A (001) slab of marcasite-type nickel diantimonide (11.7 Å film) was studied in DFT (PBE), where its density of states N(E) averaged over approximately E$_{F}$ ± 0.2 eV equals 0.545 states/eV per atom.
A (11$\bar{2}$0) slab of trigonal trimagnesium dibismuthide (4.7 Å film) was studied in MACE-MPA-0+D3(BJ) (machine-learned potential), where its E$_{surf}$ equals 0.57 J/m2.
Within DFT (PBE), V substituting for Ta (site 1 of 3) in Zr2Ta5C7 (P-1) (1 in 10) (remark: doubtful: it includes the strain energy of another functional's geometry) is found to have a substitution energy of 0.86 eV.
Within DFT (PBEsol), a (11$\bar{2}$0) slab of CdHgSTe (#160) (6.6 Å film) is found to have an average nearest-neighbour interatomic distance of 2.558 Å, a separation of the film's two opposite outermost atomic planes of 5.003 Å and a shortest interatomic distance of 2.452 Å.